Calculated properties

We ran r²SCAN on tetragonal Si$_2$CGe (No. 115) (under uniaxial strain of +2% in the [110] direction, other dimensions fixed) (remark: doubtful) and found that its D(E) averaged from about 0.2 eV below to about 0.2 eV above E$_F$ is 0.023 states/eV per atom and its elastic strain energy is 4.235 meV/atom.

When monoclinic intermetallic TiWGa$_6$ (No. 12) is calculated with WC, the D(E) averaged from about 0.2 eV below to about 0.2 eV above E$_F$ is 0.290 states/eV per atom.

When orthorhombic sodium scandium arsenide Na$_3$ScAs$_2$ (No. 65) is calculated with GGA-PBEsol (remark: doubtful), the D(E) averaged from about 0.2 eV below to about 0.2 eV above E$_F$ is 0.330 states/eV per atom.

When V2O3 (R-3m) (at 4 GPa) is calculated with GGA-PBEsol, the D(E) averaged from about 0.2 eV below to about 0.2 eV above E$_F$ is 0.359 states/eV per atom.

We ran r²SCAN on tetragonal scandium ruthenium nickel carbide Sc$_2$Ru$_3$Ni$_3$C$_2$ (No. 115) ((001) plane strained biaxially by +1%) and found that its D(E) averaged from about 0.2 eV below to about 0.2 eV above E$_F$ is 0.613 states/eV per atom, its elastic strain energy is 3.000 meV/atom and its half-trace of the in-plane stress tensor (compression negative) is 3.839 GPa.

When Ta2Nb4C3 (P-3m1) (-1.5% uniaxial strain along [1-100]) is calculated with rev-vdW-DF2 (remark: doubtful: the k-mesh, or the interpolation on it, may be too coarse), the D(E) averaged from about 0.2 eV below to about 0.2 eV above E$_F$ is 0.378 states/eV per atom.

When monoclinic platinum palladium nickel germanide PtPdNi$_2$Ge$_4$ (No. 6) is calculated with rSCAN (remark: doubtful: the average over energy may be far from the value at the Fermi level itself, and can even change the other way), the D(E) averaged from about 0.2 eV below to about 0.2 eV above E$_F$ is 0.328 states/eV per atom.

When Ni3Sn (R-3m) is calculated with GGA-PBE, the D(E) averaged from about 0.2 eV below to about 0.2 eV above E$_F$ is 1.365 states/eV per atom, the Fermi velocity averaged over the Fermi surface is 1.849 10⁵ m/s, the spin polarisation of the electronic states near the Fermi level is -58.16 % and the max. atomic spin moment m$_s$ is 0.675 μB.

When trigonal intermetallic NiAg$_2$In (No. 156) (under 6 GPa) is calculated with RPBE, the D(E) averaged from about 0.2 eV below to about 0.2 eV above E$_F$ is 0.570 states/eV per atom and the Fermi velocity averaged over the Fermi surface is 5.310 10⁵ m/s.

We ran vdW-DF-cx on monoclinic intermetallic Ru$_3$Cu$_4$Al$_3$ (No. 6) (under 10 GPa) and found that its D(E) averaged from about 0.2 eV below to about 0.2 eV above E$_F$ is 0.528 states/eV per atom.

When tetragonal strontium barium rhodium oxide SrBaRhO$_4$ (No. 107) is calculated with SCAN (remark: doubtful), the D(E) averaged from about 0.2 eV below to about 0.2 eV above E$_F$ is 0.620 states/eV per atom and the max. atomic spin moment m$_s$ is 0.000 μB.

When tetragonal gadolinium lanthanum silicide GdLaSi$_4$ (No. 119) is calculated with GGA-PBEsol, the D(E) averaged from about 0.2 eV below to about 0.2 eV above E$_F$ is 0.579 states/eV per atom, the spin polarisation of the electronic states near the Fermi level is -10.38 % and the max. atomic spin moment m$_s$ is 6.736 μB.

When tetragonal barium iron sulfide BaFe$_2$S$_4$ (No. 87) (-1.5% strain applied along the [001] axis) is calculated with LAK (remark: doubtful: the average over energy may be far from the value at the Fermi level itself, and can even change the other way), the D(E) averaged from about 0.2 eV below to about 0.2 eV above E$_F$ is 0.696 states/eV per atom.

When orthorhombic CoPdSbAs (No. 25) is calculated with LAK, the D(E) averaged from about 0.2 eV below to about 0.2 eV above E$_F$ is 0.533 states/eV per atom.

When hexagonal intermetallic LaCu$_2$ (No. 191) is calculated with GGA-PBEsol, the D(E) averaged from about 0.2 eV below to about 0.2 eV above E$_F$ is 0.620 states/eV per atom and the Fermi velocity averaged over the Fermi surface is 5.309 10⁵ m/s.

When monoclinic CoPd$_3$GeSi$_3$ (No. 6) ((001) plane strained biaxially by +2%) is calculated with r²SCAN, the D(E) averaged from about 0.2 eV below to about 0.2 eV above E$_F$ is 0.264 states/eV per atom.

We ran PBE+SOC on tetragonal LuNi$_2$B$_2$C (No. 139) and found that its D(E) averaged from about 0.2 eV below to about 0.2 eV above E$_F$ is 0.486 states/eV per atom.

When cubic intermetallic Pt$_3$Al (No. 221) (+3% strain applied along the [110] axis) is calculated with SCAN, the D(E) averaged from about 0.2 eV below to about 0.2 eV above E$_F$ is 0.555 states/eV per atom and the Fermi velocity averaged over the Fermi surface is 3.912 10⁵ m/s.

When hexagonal tantalum tungsten nitride Ta$_4$WN$_5$ (No. 187) (+2% strain applied along the [0001] axis) is calculated with r²SCAN, the D(E) averaged from about 0.2 eV below to about 0.2 eV above E$_F$ is 0.239 states/eV per atom, the elastic strain energy is 8.969 meV/atom and the σ (uniaxial, tension positive) is 13.28 GPa.

We ran GGA-PBEsol on TaVCo6 (P-6m2) (at 12 GPa) and found that its D(E) averaged from about 0.2 eV below to about 0.2 eV above E$_F$ is 0.865 states/eV per atom.

We ran SCAN on tetragonal intermetallic Li$_2$PbAl (No. 123) (remark: doubtful: the k-mesh, or the interpolation on it, may be too coarse) and found that its D(E) averaged from about 0.2 eV below to about 0.2 eV above E$_F$ is 0.258 states/eV per atom and its Fermi velocity averaged over the Fermi surface is 9.543 10⁵ m/s.

We ran LAK on Ir2PtNiSi4 (Pm) (+1.2% uniaxial strain along [100]) and found that its D(E) averaged from about 0.2 eV below to about 0.2 eV above E$_F$ is 0.246 states/eV per atom, its elastic strain energy is 1.897 meV/atom and its σ (uniaxial, tension positive) is 3.491 GPa.

When hexagonal intermetallic GdInPb (No. 194) (at the lattice parameters of GdAgPb) is calculated with GGA-PBE (remark: doubtful), the D(E) averaged from about 0.2 eV below to about 0.2 eV above E$_F$ is 0.934 states/eV per atom and the spin polarisation of the electronic states near the Fermi level is -40.76 %.

We ran r²SCAN+rVV10 on a 2D sheet of Nb$_2$Mo$_2$S$_5$Se$_3$ (under an in-plane biaxial strain of +3%) and found that its D(E) averaged from about 0.2 eV below to about 0.2 eV above E$_F$ is 0.447 states/eV per atom.